Calculations on the D019 GaMn₃(0001) surface (space group P6₃/mmc) (GaMn3 termination above GaMn3) with DFT (r2SCAN) yield a surface energy of 1.39 J/m2. Calculations on the (10-10) surface of hcp Cd (space group P63/mmc) (ending in Cd over Cd) with DFT (r2SCAN) yield a surface energy of 0.60 J/m2. Experimentally, Cd (phase not stated) has a mean surface energy of 0.67 J/m² (573 K). With DFT (r2SCAN), we obtain for the (112) surface of CdSO₄ (cadmium sulfate) (space group Cmcm) (O termination above O and O) a surface energy of 0.51 J/m2. Calculations on the Ba₂Cu₅S₆Y(101̄) surface (space group C2/m) (Cu termination above 2 S) with DFT (r2SCAN) yield a surface energy of 0.45 J/m2. Calculations on the C₂Hf₃N₂Nb(101̄1) surface (space group R3̄m) (half a plane of Nb termination above N) with DFT (r2SCAN) yield a surface energy of 2.97 J/m2. With DFT (r2SCAN), we obtain for the As₂SSc₃(101̄2) surface (space group P3̄m1) (As2SSc3 termination above As2SSc3) a surface energy of 0.69 J/m2. Calculations on the AlB₄Cr₂V(001) surface (space group Pmmm) (half a plane of Al termination above Cr) with DFT (r2SCAN) yield a surface energy of 2.46 J/m2. With DFT (r2SCAN), we obtain for the B₂Mg₃O₈Pd(100) surface (space group C2/m) (O termination above Mg, O and B) a surface energy of 0.67 J/m2.